Calculated properties

compound & system & functional & remark & result \\
\hline
an interstitial N2 molecule in amorphous InGaZnO4 of low density (4.75 g/cm³) & mean over sites beside voids, Fermi level at the conduction band minimum, against N2 gas & HISS & a learned potential made the glass; not checked against measurements; without dispersion & defect formation energy, q = 0 -0.10 eV \\
a-SiO2 with a surface OH coverage of 4.1 per nm² & MoO2Br2 adsorbed on a full inhibitor layer of (dimethylamino)trimethylsilane (bound by SiMe3(NMe2) + H* → SiC3H9* + C2H7N; 2.8 per nm²), less one molecule per cell,, surface cell area 1.45 nm², p = 10 Pa & transition-state theory on ωB97M-V//r²SCAN+rVV10 & not checked against measurements; one patch of a glass that a learned potential made; the slab has a lower form; with estimated vibrations & log10(θ) at adsorption-desorption equilibrium for the intact molecule, 400 °C, reactions ignored -9.7 \\